Formula	Space group	Functional	Result
Au2YSb	R3m	r2SCAN	unscreened plasma energy of free electrons 2.42 eV; least unscreened plasma energy over polarisations 2.10 eV; lowest plasmon 11.96 eV; sunlight absorbed by an opaque piece 46 %; daylight through a 10 nm film 21 %; width of hyperbolic range 0.00 eV
NiLuP	P63/mmc	r2SCAN	unscreened plasma energy of free electrons 3.94 eV; least unscreened plasma energy over polarisations 3.69 eV; lowest plasmon 17.63 eV; sunlight absorbed by an opaque piece 53 %; daylight through a 10 nm film 37 %; width of hyperbolic range 0.00 eV
Pt2AgIn	Cmmm	r2SCAN	unscreened plasma energy of free electrons 6.13 eV; least unscreened plasma energy over polarisations 4.76 eV; plasmonic quality −ε1/ε2 at 633 nm 0.30; sunlight absorbed by an opaque piece 38 %; daylight through a 10 nm film 26 %; width of hyperbolic range 0.00 eV
Rh2SbAs	P21/m	r2SCAN	unscreened plasma energy of free electrons 3.15 eV; least unscreened plasma energy over polarisations 2.66 eV; lowest plasmon 19.94 eV; sunlight absorbed by an opaque piece 49 %; daylight through a 10 nm film 24 %; width of hyperbolic range 0.00 eV
InPt4Rh4	I4/mmm	r2SCAN	unscreened plasma energy of free electrons 5.20 eV; least unscreened plasma energy over polarisations 5.09 eV; plasmonic quality −ε1/ε2 at 633 nm 0.71; sunlight absorbed by an opaque piece 24 %; daylight through a 10 nm film 16 %; width of hyperbolic range 0.00 eV
NbTi5C5	C2/m	r2SCAN	unscreened plasma energy of free electrons 3.34 eV; least unscreened plasma energy over polarisations 3.21 eV; lowest plasmon 22.55 eV; sunlight absorbed by an opaque piece 48 %; daylight through a 10 nm film 29 %; width of hyperbolic range 0.00 eV
RuZr6Se2	P-62m	r2SCAN	unscreened plasma energy of free electrons 3.51 eV; least unscreened plasma energy over polarisations 2.30 eV; lowest plasmon 19.02 eV; plasmonic quality −ε1/ε2 at 633 nm 0.15; sunlight absorbed by an opaque piece 39 %; daylight through a 10 nm film 20 %
Sn2ZnLa2	C2/m	r2SCAN	unscreened plasma energy of free electrons 1.55 eV; least unscreened plasma energy over polarisations 1.36 eV; lowest plasmon 12.85 eV; sunlight absorbed by an opaque piece 49 %; daylight through a 10 nm film 22 %; width of hyperbolic range 0.00 eV
Al6PdRhSr2	R-3m	r2SCAN	unscreened plasma energy of free electrons 2.61 eV; least unscreened plasma energy over polarisations 2.56 eV; lowest plasmon 12.93 eV; sunlight absorbed by an opaque piece 45 %; daylight through a 10 nm film 23 %; width of hyperbolic range 0.00 eV
FeIrPt2	Cmmm	r2SCAN	unscreened plasma energy of free electrons 6.68 eV; least unscreened plasma energy over polarisations 6.13 eV; plasmonic quality −ε1/ε2 at 633 nm 0.42; sunlight absorbed by an opaque piece 28 %; daylight through a 10 nm film 14 %; width of hyperbolic range 0.00 eV
RhTbGe2	Immm	r2SCAN	unscreened plasma energy of free electrons 3.25 eV; least unscreened plasma energy over polarisations 1.91 eV; lowest plasmon 16.94 eV; sunlight absorbed by an opaque piece 49 %; daylight through a 10 nm film 27 %; width of hyperbolic range 0.00 eV
Fe5Mo	F-43m	r2SCAN	unscreened plasma energy of free electrons 3.30 eV; lowest plasmon 9.76 eV; plasmonic quality −ε1/ε2 at 633 nm 0.05; sunlight absorbed by an opaque piece 39 %; daylight through a 10 nm film 17 %; mean interband ε2 from 800 to 2500 nm 45
Pt2Ca2Sr3	C2/m	r2SCAN	unscreened plasma energy of free electrons 2.17 eV; least unscreened plasma energy over polarisations 1.78 eV; lowest plasmon 8.34 eV; plasmonic quality −ε1/ε2 at 633 nm 0.77; sunlight absorbed by an opaque piece 41 %; daylight through a 10 nm film 50 %
PdAu	Pm-3m	r2SCAN	unscreened plasma energy of free electrons 6.45 eV; plasmonic quality −ε1/ε2 at 633 nm 0.66; sunlight absorbed by an opaque piece 34 %; daylight through a 10 nm film 30 %; mean interband ε2 from 800 to 2500 nm 23
PtHfCa	P4/nmm	r2SCAN	unscreened plasma energy of free electrons 3.51 eV; least unscreened plasma energy over polarisations 2.06 eV; lowest plasmon 2.73 eV; width of clear window above plasmon 0.00 eV; sunlight absorbed by an opaque piece 53 %; daylight through a 10 nm film 31 %
Ag2Yb3	P4/mbm	r2SCAN	unscreened plasma energy of free electrons 2.60 eV; least unscreened plasma energy over polarisations 2.47 eV; lowest plasmon 8.47 eV; plasmonic quality −ε1/ε2 at 633 nm 0.83; sunlight absorbed by an opaque piece 30 %; daylight through a 10 nm film 33 %